{"formula": "Be at the Cu(111)/TiN(111) coincidence interface with N-terminated TiN", "case": "one solute per 0.66 nm² of interface, lattice-matched at 4:3 surface cells with a 30° twist, mismatch strain of -2.4% and -2.4% taken up by TiN", "xc": "r2SCAN", "remark": "not checked against measurements; an idealized interface, with no sites tried inside the TiN", "ΔE_seg (free surface) for a solute moving from a bulk Cu substitutional site onto the Cu fracture surface, negative if bound [eV]": 0.01}
{"formula": "Br at the Cu(111)/β-Si3N4(0001) coincidence interface", "case": "one solute per 0.50 nm² of interface, lattice-matched at 9:1 surface cells with a 0° twist, mismatch strain of -0.3% and -0.3% taken up by Si3N4", "xc": "r2SCAN", "remark": "not checked against measurements; an idealized interface, with no sites tried inside the Si3N4; may not be fully relaxed; the conductor would break within itself first; the fracture surfaces are metastable; includes a transfer of charge that parted faces wouldn't have", "surface segregation energy, substitutional solute in bulk Cu to the Si3N4 fracture surface, negative if bound [eV]": -3.52}
{"formula": "Si at the fcc Cu Σ27(115)[1-10] symmetric tilt grain boundary", "case": "areal solute density 1/1.00 nm⁻²", "xc": "r2SCAN", "remark": "not checked against measurements", "E(solute at its as-cleaved free-surface site) − E(solute on a substitutional site in bulk Cu) [eV]": -0.25}
{"formula": "Zn at the coincidence interface of Cu(111) with Ti(0001)", "case": "one solute atom per 0.66 nm², matched at 4:3 surface cells, rotated by 30°, Ti strained by -0.6% and -0.6%", "xc": "r2SCAN", "remark": "not checked against measurements; an idealized interface, with no sites tried inside the Ti; the conductor would break within itself first", "ΔE_seg (free surface) for a solute moving from a bulk Cu substitutional site onto the Cu fracture surface, negative if bound [eV]": -0.25}
{"formula": "Mg segregated to the coincidence interface between Cu(111) and Al-terminated wurtzite AlN(0001)", "case": "one solute per 0.72 nm² of interface, lattice-matched at 13:9 surface cells with a 13.9° twist, mismatch strain of -2.2% and -2.2% taken up by AlN", "xc": "r2SCAN", "remark": "not checked against measurements; an idealized interface, with no sites tried inside the AlN; the conductor would break within itself first; includes a transfer of charge that parted faces wouldn't have", "surface segregation energy, substitutional solute in bulk Cu to the AlN fracture surface, negative if bound [eV]": 0.09}